Cs2HgUCl6 [P21/m] | r2SCAN+rVV10 | spin splitting between the valence band edges 0.95 eV | energy separation between the spin-up and spin-down conduction band minima 0.82 eV